1. Nb6Mn5Ru (space group Immm, orthorhombic), neutral Nb-site vacancy (next to 6 Mn, 6 Nb and 2 Ru), relative to the pure elements, supercell of 24 atoms: r²SCAN ΔEf 3.49 eV
2. RbKCaH4 (space group I4mm, tetragonal), neutral H-site vacancy (site 3 of 3), relative to the pure elements, supercell of 35 atoms: PBEsol ΔEf 1.26 eV
3. ordered CdS0.4Se0.6 (space group Cm, monoclinic), neutral Se-site vacancy (site 2 of 3), relative to the pure elements, supercell of 30 atoms: r²SCAN ΔEf 2.96 eV
4. Zr2TiC2 (space group C2/m, monoclinic), neutral C-site vacancy (next to 1 Ti and 5 Zr), relative to the pure elements, supercell of 30 atoms: r²SCAN ΔEf 2.49 eV
5. Ga3Al5N7As (space group Cm, monoclinic), neutral Al-site vacancy (site 5 of 5), relative to the pure elements, supercell of 32 atoms: HSE06 (remark: doubtful: it includes the strain energy of another functional's geometry) ΔEf 8.06 eV
6. Sr8Pd5Au (space group I-4, tetragonal), neutral Sr-site vacancy (next to 3 Pd), relative to the pure elements, supercell of 28 atoms: r²SCAN (remark: doubtful: the cell, or its vacuum, may be too small for this result) ΔEf 1.55 eV
7. SrIr2Zn (space group R-3m, rhombohedral), neutral Ir-site vacancy, relative to the pure elements, supercell of 32 atoms: HSE06 (remark: doubtful: it includes the strain energy of another functional's geometry) ΔEf 0.89 eV
8. ordered ZrW0.5Mo1.5 (space group R-3m, rhombohedral), neutral Zr-site vacancy, relative to the pure elements, supercell of 24 atoms: vdW-DF3-opt1 (remark: doubtful: it includes the strain energy of another functional's geometry) ΔEf 5.75 eV
9. La3Pt7Ag2 (space group C2/m), neutral Ag vacancy, 36-atom cell, from the pure elements: HSE06 (remark: doubtful: it includes the strain energy of another functional's geometry) ΔEf -0.30 eV
10. Zn3GaAl12 (space group P4/mmm, tetragonal), neutral Ga-on-Al antisite defect (site 5 of 5), relative to the pure elements, supercell of 32 atoms: r²SCAN ΔEf 0.18 eV
11. LaScNi2Sn2 (space group C2/m, monoclinic), neutral C interstitial defect, relative to the pure elements, supercell of 24 atoms: SevenNet-l3i5 (machine-learned potential) ΔEf 1.47 eV
12. CsGaBiH (space group P3m1), neutral H interstitial, 36-atom cell, from the pure elements: PET-OMat-S (machine-learned potential) ΔEf 0.59 eV
13. Nb4GaC2 (space group R-3m, rhombohedral), neutral Nb-site vacancy (site 2 of 2), relative to the pure elements, supercell of 28 atoms: HSE06 (remark: doubtful: it includes the strain energy of another functional's geometry) ΔEf 3.62 eV
14. TiFe4In (space group F-43m, cubic), neutral Ti-on-In antisite defect, relative to the pure elements, supercell of 24 atoms: LDA (remark: doubtful: it includes the strain energy of another functional's geometry) ΔEf -0.47 eV
15. Ca3Cu2Ni2As4 (space group P-3m1, trigonal), neutral Cu-on-As antisite defect (4-fold site), relative to the pure elements, supercell of 33 atoms: PET-OMat-S (machine-learned potential) ΔEf 2.34 eV
16. zinc oxide (ZnO) (space group P3m1, trigonal), neutral H interstitial defect, oxygen-rich, 30 atoms/cell: AM05 (remark: doubtful: it includes the strain energy of another functional's geometry) ΔEf 1.30 eV
17. ScIn2AlN4 (space group P3m1), neutral Al vacancy, 32-atom cell, from the pure elements: PBEsol (remark: doubtful) ΔEf 7.98 eV
18. Nb3V2N5 (space group P-6m2, hexagonal), neutral N-site vacancy (next to 3 Nb and 3 V), relative to the pure elements, supercell of 40 atoms: mBEEF (remark: doubtful: it includes the strain energy of another functional's geometry) ΔEf 4.11 eV
19. Sc4P3Te (space group P63/mmc, hexagonal), neutral Te self-interstitial, relative to the pure elements, supercell of 48 atoms: PBEsol ΔEf 4.25 eV
20. Sn2Si6C5Ge3 (space group Pm), neutral Ge vacancy (site 3 of 3), 32-atom cell, from the pure elements: PET-MAD-S 1.6 (machine-learned potential) ΔEf 1.41 eV
21. TaRh2Ni (space group P4/mmm), neutral H interstitial, 32-atom cell, from the pure elements: r²SCAN ΔEf -0.04 eV
22. KGaCr2O8 (space group C2/m, monoclinic), neutral Cr-site vacancy, relative to the pure elements, supercell of 36 atoms: HSE06 (remark: doubtful: it includes the strain energy of another functional's geometry) ΔEf 9.37 eV
23. Rh6In3B2Sn2 (space group P-62m, hexagonal), neutral In-on-Rh antisite defect, relative to the pure elements, supercell of 26 atoms: PET-OMat-S (machine-learned potential) ΔEf 1.67 eV
24. RbKSe5 (space group Cm), neutral K vacancy, 28-atom cell, from the pure elements: PET-OMAD-S+D3(BJ) (machine-learned potential) ΔEf 2.92 eV